DFT results

[r2SCAN meta-GGA] Σ17 (334)[1-10] symmetric tilt grain boundary in bcc W: shortest W-W distance = 2.45 Å